Simulation summary

AlWO₄ (space group C2/m, no. 12), interstitial H atom (Hᵢ) / DD-RSH-CAM (remark: further charges may be stable) / transition level above valence band (+1/0) 2.21 eV / transition level below conduction band (+1/0) 0.76 eV
rock-salt calcium sulfide (space group Fm3̄m, no. 225), (100) facet, outermost layer CaS, subsurface CaS / r2SCAN meta-GGA / tensile surface stress averaged over directions 1.1 N/m
full-Heusler YPd₂Sn, dilute Ca solute / r2SCAN meta-GGA (remark: it replaces Y; with a chemical potential of -1.8 eV for the replaced atom) / heat of solution from its element -1.12 eV
InP, Se migration by the vacancy mechanism, zinc-blende, on P's site, paired with a vacancy of P, charge +2 / RPA+ on HSE06's orbitals (remark: The guest and the vacancy have formal charges of one sign, so they may repel, and be kept together only by the definition; The program warned of gap_may_close; this method missed its lab check) / migration barrier (in all three dimensions) 2.37 eV
Cu(O₂)F₃ (space group P2/m, no. 10), (102̄) facet, outermost layer a half-occupied layer of Cu, subsurface OF / r2SCAN+rVV10 / moment within spheres of topmost atoms (Cu) 0.00 μB / moment within spheres of topmost atoms (O) 0.51 μB
SrV₄O₁₀ (space group P1̄, no. 2), (010) facet, outermost layer VO₂, subsurface O / r2SCAN+U / moment within spheres of topmost atoms (V) 0.70 μB
(H₃O)LiSO₄ (space group Pna2₁, no. 33), substitutional N on the O site (NO), 4a position with (x, y, z) = (0.01, 0.3, 0.47) / r2SCAN with HSE06 band edges / unpaired electrons (charge +1) 0.00 / unpaired electrons (charge 0) 1 / unpaired electrons (charge -1) 0.00
FeSi₀.₇₆₇Co₀.₂₃₃ (space group Pm3̄m, no. 221), random alloy / r2SCAN meta-GGA / volume 10.4 Å³/atom
C₄H₄CaO₆ (calcium tartrate) (space group C2/c, no. 15), substitutional F on the O site (FO), Wyckoff position 8f (0.1, 0.46, 0.8), chemical potentials set by the host's decomposition products / r2SCAN+rVV10 with HSE06 band edges / formation energy with Fermi level at valence band top (charge +1) -1.01 eV / formation energy with Fermi level at valence band top (charge 0) 2.13 eV / formation energy with Fermi level at valence band top (charge -1) 4.25 eV
GdRu₂Ge₂ (space group I4/mmm, no. 139), (001) facet, outermost layer a half-occupied layer of Gd, subsurface Ge / r2SCAN meta-GGA / moment within spheres of topmost atoms (Gd) 7.09 μB
wollastonite (calcium metasilicate) (space group P1̄, no. 2), vacant Si site (VSi), Wyckoff position 2i (0.23, 0.55, 0.32) / r2SCAN with HSE06 band edges (remark: further charges may be stable) / unpaired electrons (charge -4) 0.00
PdSn₀.₅Si₀.₅ (space group Pnma, no. 62), random alloy / r2SCAN meta-GGA / mixing energy 49.4 meV/atom / interaction parameter 0.395 eV per shared site / density 8.67 g/cm³ / volume above Vegard's law 1.2 %
HoNiAl2 (space group Cmcm), (100) surface, ending in HoNiAl2 over HoNiAl2 / r2SCAN meta-GGA / surface energy 1.82 J/m2
Cs₂PtH₆ (space group Fm3̄m, no. 225), (111) facet, outermost layer Cs, subsurface 3 H / r2SCAN meta-GGA / outer atoms move out from slab middle (Cs) -0.06 Å
ordered ZnSn₀.₅Si₀.₅P₂ (space group I4̄, no. 82), (101) facet, outermost layer P, subsurface Zn, from the bulk band edges / r2SCAN meta-GGA / ionization energy 5.51 eV
celestine (strontium sulfate), substitutional Tm on the Sr site (TmSr) / r2SCAN with HSE06 band edges (remark: 4f levels left out) / transition level above valence band (+1/-1) 4.99 eV / transition level below conduction band (+1/-1) 3.11 eV / transition level above valence band (-1/-3) 6.12 eV / transition level below conduction band (-1/-3) 1.97 eV